Computed values

When a tetragonal AgCuZnGeTe4(213) slab [I-4] is calculated with r²SCAN+rVV10, the specific surface energy is 0.49 J/m^2.
We ran r2SCAN meta-GGA on a trigonal HfTa2Co9(10-10) slab [P-3m1] and found that its specific surface energy is 2.57 J/m^2.
When a tetragonal Zr4Fe4Ge7(100) slab [I4/mmm] is calculated with r2SCAN meta-GGA, the specific surface energy is 1.62 J/m^2.
We ran r2SCAN meta-GGA on the (111) surface of La4As3 [I-43d] and found that its specific surface energy is 0.98 J/m^2.
When the (01-12) surface of HfMn3Co3Ru [R-3m] is calculated with r2SCAN meta-GGA, the specific surface energy is 2.46 J/m^2.
When an orthorhombic manganese(II) selenite(001) slab [Pnma] is calculated with r²SCAN+U, the specific surface energy is 0.30 J/m^2.
We ran r2SCAN meta-GGA on a cubic Y4MgFe(110) slab [F-43m] and found that its specific surface energy is 1.08 J/m^2.
We ran r2SCAN meta-GGA on a cubic BaSrAlRuO6(100) slab [F-43m] (remark: may be polar) and found that its specific surface energy is 1.31 J/m^2.
When a rhombohedral LuScVFe3(0001) slab [R3m] is calculated with r2SCAN meta-GGA, the specific surface energy is 2.10 J/m^2.
We ran r2SCAN meta-GGA on a trigonal CaMg3Zn2P4(0001) slab [P-3m1] and found that its specific surface energy is 0.71 J/m^2.
We ran r2SCAN meta-GGA on a cubic Ba2LaPaO6(111) slab [Fm-3m] (remark: perhaps lowered by a distortion) and found that its specific surface energy is 0.81 J/m^2.
When the (0001) surface of Sn2Sb2Se5 [P-3m1] is calculated with r²SCAN+rVV10, the specific surface energy is 0.16 J/m^2.
We ran r2SCAN meta-GGA on the (100) surface of SnNbO3F [Pna21] (remark: perhaps lowered by a distortion) and found that its specific surface energy is 0.29 J/m^2.
When an orthorhombic Ni9Ge(010) slab [Cmmm] is calculated with r2SCAN meta-GGA, the specific surface energy is 2.02 J/m^2.
When the (110) surface of Cs2AgScF6 [Fm-3m] is calculated with r2SCAN meta-GGA, the specific surface energy is 0.37 J/m^2.
We ran r²SCAN+rVV10 on a trigonal Cd3SeS2(01-11) slab [P-3m1] and found that its specific surface energy is 0.60 J/m^2.
When the (103) surface of MnFePd2 [P4/mmm] is calculated with r2SCAN meta-GGA, the specific surface energy is 1.76 J/m^2.
When a monoclinic CuFeSi2N4(110) slab [Pc] is calculated with r²SCAN+rVV10 (remark: may be polar), the specific surface energy is 2.02 J/m^2.
When a tetragonal KNi6O12(110) slab [I4/m] is calculated with r2SCAN meta-GGA, the specific surface energy is 0.92 J/m^2.
When an orthorhombic vanadium(II) oxide(111) slab [Cmcm] is calculated with r2SCAN meta-GGA, the specific surface energy is 1.81 J/m^2.
We ran DFT (PBEsol) on a tetragonal Ca2NiCoN2(112) slab [P42/mnm] and found that its specific surface energy is 1.41 J/m^2.
When a monoclinic V8WGe(21-1) slab [P2/m] is calculated with r2SCAN meta-GGA, the specific surface energy is 2.61 J/m^2.
We ran r2SCAN meta-GGA on a NaCl-type lithium iodide(210) slab and found that its specific surface energy is 0.16 J/m^2.
When a hexagonal magnesium tetraborate(0001) slab [P6122] is calculated with r²SCAN+rVV10, the specific surface energy is 0.72 J/m^2.